## Ag₃₅La(101̄0) (space group No. 187)
r²SCAN results
E_surf: 0.88 J/m²